According to PET-MAD-S 1.6 (machine-learned potential), MgZnAl (I4mm) has an elastic constant C44 of 22.56 GPa, a Poisson's ratio (Hill average) of 0.292, a longitudinal speed of sound in a polycrystal of 5.046 km/s, a transverse speed of sound in a polycrystal of 2.734 km/s and an elastic Debye temperature of 352.5 K.